## hydroxylated (101) surface of α-cristobalite SiO2, 4.9 OH nm⁻², all single silanols, reaction O-GaMe2* + O3 → O-GaMe(OOOMe)* (oxidant's insertion; following O-H* + GaMe3 → O-GaMe2* + CH4; the grafted Ga is bonded to one O and one OH of the surface), slab model with a 1.63 nm² lateral cell
RPBE//r²SCAN+rVV10 results
remark: not checked against measurements; a higher saddle may lie on the way; a lower path may exist; its electronic state is in doubt; one determinant describes ozone poorly; the saddle covers only a later part of the step; the saddle may be that of another motion
activation barrier (from the start of the path): 0.01 eV
transition-state energy (relative to the separated reactants): 0.01 eV

## NH2/NH-terminated β-Si3N4(0001) (6.0 NH2/nm², 6.0 NH/nm²), etch step (*N)2(*NH)Sn(NH2) + HF(g) + H2O(g) → (*N)2(*NH)SnF + H2O(g) + NH3(g) (HF replacing NH2, with H2O as the proton's relay; Sn in place of the reacting Si atom), simulation box with 1.50 nm² in-plane area
HSE06-D3(BJ)//r²SCAN+rVV10 with a CCSD(T) cluster correction results
remark: r2SCAN+rVV10 missed its lab check on barriers; a proton is already shared or passed in the adsorbed state
activation barrier (from the adsorbed state): 0.50 eV

## Cl-covered Si(111), reaction GeH2(g) + Cl* → GeH2Cl* (insertion in a surface bond) at a surface Si atom, 1.15 nm² cell
HSE06-D3(BJ)//r²SCAN+rVV10 results
remark: not checked against measurements; the saddle covers only part of the step; the saddle may be that of another motion
activation barrier (from the adsorbed state): 0.17 eV
transition-state energy (relative to the separated reactants): -0.19 eV
reverse barrier: 1.69 eV
overall barrier (largest rise from any state to a later one): 0.17 eV

## InN (0001) growth surface, 2×2, with N adatoms and H surface coverage, reaction Zn(C2H5)2(g) + H* → ZnC2H5* + C2H6(g) (exchange with a surface group; the molecule's C atom bonds to the surface group's H atom, and the rest of the molecule stays on the surface) at a surface N adatom, slab model with a 1.30 nm² lateral cell
r²SCAN+rVV10 results
remark: not checked against measurements; a barrierless path may exist; a higher saddle may lie on the way
activation barrier (from an intermediate): 1.69 eV
transition-state energy (relative to the separated reactants): -0.13 eV
reverse barrier (from an intermediate): 1.89 eV

## otherwise hydrogen-terminated Ge(001) 2x1 surface, reaction SiH3CH3(g) → SiH2CH3* + H* (dissociative adsorption; SiH2CH3 goes to the Ge atom and H to the Sn atom) at the two atoms of one dimer (bare Ge and bare Sn), slab model with a 2.56 nm² lateral cell
HSE06-D3(BJ)//r²SCAN+rVV10 results
remark: r2SCAN+rVV10 missed its lab check on barriers
activation barrier (from the adsorbed state): 1.06 eV
transition-state energy (relative to the separated reactants): 0.43 eV
reverse barrier: 1.96 eV
overall barrier (largest rise from any state to a later one): 1.06 eV

## bare Ge(100), with buckled dimers (p(2×2)), reaction ZrCp(NMe2)3 → Zr(C5H5)(NMe2)2* + NMe2* (dissociative adsorption), 1.28 nm² cell
RPBE//r²SCAN+rVV10 results
remark: r2SCAN+rVV10 missed its lab check on barriers; a higher saddle may lie on the way; the saddle covers only a later part of the step
activation barrier (from the start of the path): -0.05 eV
transition-state energy (relative to the separated reactants): 0.40 eV
overall barrier (largest rise from any state to a later one): 0.45 eV

## adsorbate-free RuO2(110), reaction N2H4 → NHNH2* + H* (dissociative adsorption), slab model with a 1.18 nm² lateral cell
RPBE//r²SCAN+rVV10 results
remark: r2SCAN+rVV10 missed its lab check on barriers; its electronic state is in doubt; r2SCAN+rVV10's magnetism here may be an artefact
activation barrier (from the adsorbed state): 0.40 eV
transition-state energy (relative to the separated reactants): -0.94 eV
reverse barrier: 0.24 eV

## clean (110) face of GaAs, reaction PH2C(CH3)3(g) → PHC(CH3)3* + H* (dissociative adsorption; PHC(CH3)3 goes to the Ga atom and H to the As atom) at two bonded surface atoms (bare Ga and bare As), slab model with a 1.35 nm² lateral cell
r²SCAN+rVV10 results
remark: this method missed its lab check on barriers
activation barrier (from the adsorbed state): 1.48 eV
transition-state energy (relative to the separated reactants): 0.25 eV
reverse barrier: 0.87 eV